DFT results

crystal, symmetry, theory, result
Mg6Ni, P-1, DFT-r2SCAN, V/N 20 Å3/atom
rhombohedral B3InO9Sr3, "R-3, No. 148", r2SCAN + SOC, hole-band spin splitting 0.00 meV; spin-splitting coefficient αVB 0.00 eV Å; spin-splitting energy ΔE (CB) 0.00 meV; spin-splitting coefficient α for conduction electrons 0.00 eV Å
tetragonal AgTiZr, "P4/nmm, No. 129", DFT-r2SCAN, V/N 19 Å3/atom
KGdTe2, R-3m, r2SCAN+rVV10, conduction-band effective mass parallel to the ab plane 0.55 m_e; me* along c 0.86 m_e
monoclinic Ga4Yb, "C2/m, No. 12", DFT-r2SCAN, formation energy from the elements -0.4 eV atom⁻¹
LaRuZn4, Pmma, DFT-r2SCAN, mean Bader charge on lanthanum atoms 1.28 e; mean Bader charge on ruthenium atoms -0.86 e; mean Bader charge on zinc atoms -0.10 e
monoclinic Ge4IrPd3, "Pm, No. 6", DFT-r2SCAN, mean Bader charge on iridium atoms -0.72 e; mean Bader charge on palladium atoms -0.34 e; mean Bader charge on germanium atoms 0.43 e
hexagonal GaGeLi, "P6_3mc, No. 186", DFT-r2SCAN, elastic tensor component C11 135 GPa; elastic tensor component C12 44.5 GPa; elastic tensor component C13 15.2 GPa; elastic tensor component C33 131 GPa; elastic tensor component C44 44.3 GPa
triclinic C10H12N2NiO6S2, "P-1, No. 2", r2SCAN+rVV10, electron DOS effective mass 8.5 m_e; 300 K effective density of conduction-band states NC 6.2e+20 cm⁻³; energy of the next same-spin conduction band above the lowest conduction band 0.01 eV; energy distance to the bottom of the conduction band of opposite spin 0.02 eV; effective hole mass 3.6 m_e; hole DOS mass mdh 2.9 m_e
orthorhombic Ga6InZn6, "Immm, No. 71", DFT-r2SCAN, unscreened Drude plasma frequency ħω_p 7.88 eV; unscreened plasma energy (minimum over polarisation directions) 7.05 eV; lowest plasmon energy 13.11 eV; plasmonic quality factor −ε1/ε2 at 633 nm 1.9; percentage of solar radiation absorbed by an opaque slab 11 %; daylight transmittance of a 10 nm film 9 %
monoclinic Br3HTl2, "C2/c, No. 15", r2SCAN+rVV10, minimum H–Br interatomic distance 1.70 Å; minimum Tl–Br interatomic distance 3.22 Å
monoclinic Au4BaSn, "C2/m, No. 12", DFT-r2SCAN, worst-axis ρ0λ 27.5 ×10⁻¹⁶ Ω m²
rhombohedral CdMn2O6Ti, "R3, No. 146", r2SCAN+U, depth of the other spin channel's band edge below the valence band maximum 1.47 eV; opposite-spin CBM relative to the overall CBM 1.13 eV
monoclinic AuCa3Sn3, "C2/m, No. 12", DFT-r2SCAN, DOS at EF 0.24 per eV per atom
cubic Br12Cs4Sn3Sr, "Im-3m, No. 229", r2SCAN+rVV10 shifted to the HSE06 gap, direct-transition absorption coefficient α(589 nm) 2.7 per μm; ideal solar cell efficiency for a 0.5 μm thick absorber with direct absorption only 21.8 %
monoclinic Na5NbO5, "C2/c, No. 15", DFT-r2SCAN, principal EFG component Vzz at the Nb site 9.96 ×10²¹ V/m²; electric field gradient asymmetry η at the niobium nucleus 0.50; magnitude of e²qQ/h at the Nb site 77.1 MHz; position of the highest-frequency peak in the niobium NQR spectrum 12.6 MHz